DFT results

Within r²SCAN, Ge3Sn3Si2 (No. 8) (biaxially strained by +1% in the (001) plane) is found to have a strain energy per atom of 1.660 meV atom⁻¹ and a mean in-plane stress σ∥ (positive = tensile) of 1.093 GPa. Within LDA, In3AlAs2Sb2 (Pmm2) is found to have a calculated electronic band gap of 0.00 eV. Within r²SCAN, V2Fe (P-3m1) (remark: doubtful: a missing or small moment may come from starting with too little spin, or none) is found to have an enthalpy of formation of 0.09 eV per atom. Within evGW0@r2SCAN, CdRb2GeSe4 (No. 82) (+3% [100]/[001] shear strain) is found to have a calculated electronic band gap of 3.15 eV. Ga3HgIr4 (No. 123) was studied in r²SCAN, where its DOS within ~0.2 eV of EF equals 0.377 states/eV per atom. Pt5Sc (No. 191) was studied in PBEsol, where its average volume per atom equals 17.2 Å³/atom. Within ωB97X, HfAg2Rb2Te4 (No. 12) (biaxially strained by +1% in the (001) plane) is found to have a calculated lowest direct bandgap of 4.928 eV. Sn3Pt2 (No. 11) (biaxially strained by -1.5% in the (010) plane) was studied in r2SCAN+rVV10, where its calculated electronic band gap equals 0.00 eV. C8H8Br4 (P21/c) (at 2 GPa) was studied in r2SCAN+D3(BJ), where its calculated lowest direct bandgap equals 3.577 eV. Within PBEsol, HgSn2ZnSe4 (No. 10) is found to have an average Zn-site bond length (6 nearest neighbors) of 2.722 Å. C34H22S4 (No. 12) (at 1 GPa) was studied in LDA, where its orientationally averaged effective hole mass (harmonic average) equals 1.035 mₑ. Within rVV10, CS14 (R-3m) (+1.5% biaxial strain in the (0001) plane) is found to have an orientationally averaged effective hole mass (harmonic average) of 2.733 mₑ, a strain energy per atom of 0.815 meV atom⁻¹ and a mean in-plane stress σ∥ (positive = tensile) of 0.331 GPa.